Simulation summary

HSE06 hybrid DFT gives interstitial Rh in wurtzite GaN (space group P63mc) (charge +2, spin 1/2, about Cs symmetry, nucleus: Ga with 4 N at 1.94 Å, 4.19 Å from the atom with the most spin) a ⁶⁹Ga quadrupole coupling constant of 11.9 MHz, a quadrupole asymmetry parameter of 0.07, a spin density integrated over the atom's Voronoi cell of 0.025 electrons, an integrated s spin density inside the atomic PAW sphere of 0.008 electrons, a PAW-sphere p spin population of the atom of 0.019 electrons and an integrated d spin density inside the atomic PAW sphere of 0.003 electrons. BEEF-vdW on rev-vdW-DF2 geometries gives an ordered monolayer of the alcohol C4H10O (R-OH → RO* + ½ H2, R = butyl) on Pt(111) (clean surface) (4.28 molecules per nm², 2 per cell) (remark: not checked against measurements) a per-molecule reaction energy ΔEr (from the uncoated surface and gaseous reactant, ΔEr < 0 favorable) of 0.57 eV and a substrate work function before coating of 5.92 eV. optB88-vdW//rev-vdW-DF2 gives MoCp2Cl2 adsorbed on Mo(110) precovered with 9.1 CO per nm² (1.75 nm² cell) (remark: the same calculation in rev-vdW-DF2 missed its lab check on clean surfaces; an adsorbed state may be short-lived) a surface binding energy of the adsorbate, Eb (negative if bound) of -2.24 eV. ωB97M-V/SMD//B3LYP-D4 predicts that the aqueous cleavage of the Si-N bond of SiF3-NHSiF3 (a cluster model of silicon nitride) by HF2⁻ (3 further explicit waters, etchant at 1 mol/L, associative path) (remark: this method missed its lab check; ωB97M-V's Si-N barriers are far below those from measured etch rates) has a maximum Gibbs energy rise from the reactants or any minimum to a later transition state at 25 °C of 35.6 kJ/mol and a log10 of the Eyring rate constant per bond (s⁻¹) at 25 °C and 1 M etchant of 6.6. CCSD(T)//ωB97X-D3(BJ) gives the gas-phase insertion Sn(CH3)4 + GeH2 → Sn(GeH2CH3)(CH3)3 (remark: the same calculation in ωB97M-V missed its lab check on activation energies; its basis overbinds saddles with such heavy atoms, so the barrier is probably too low) an activation enthalpy at 298 K relative to the separated reactants on the singlet surface of 1.8 kJ/mol. r2SCAN meta-GGA predicts that an O atom (bonded to 3 Ga at 1.88 to 1.90 Å) (the lower in coupling of 2 such) in amorphous In-Ga oxide (In:Ga = 1:5) (defect-free, quenched sample 7) (remark: such values missed their lab check; a learned potential made the glass) has a ¹⁷O quadrupole coupling C_Q (eQV_zz/h) of 5.06 MHz and a η (EFG) of 0.50. DFT (PBEsol) predicts that the band of the O-H stretch of weakly hydrogen-bonded OH bonded to two Hf (the higher in wavenumber of 2 such; one mode per cell) at the reacting site after the step O-H* + (O)2HfCl2* → (O)3HfCl* + HCl (earlier: HfCl4 binds at O-H and loses Cl as HCl, then the grafted group loses Cl as HCl to another O-H; one surface proton had also moved) on hydroxylated m-HfO2(001) (7.6 μ-OH per nm²) (1.1 nm² cell) (remark: the product may have lower forms) has a mean length of the bonds involved in the stretch of 0.978 Å. PBEsol on r2SCAN geometries predicts that an additional niobium atom in the amorphous Cu50Zr50 matrix (relaxed from the largest voids, mean over sites) (remark: the same calculation in r2SCAN missed its lab check; a learned potential made the glass; other atoms move most in some hops; single hops understate the barrier to diffusion) has a minimum single-hop barrier of 0.75 eV.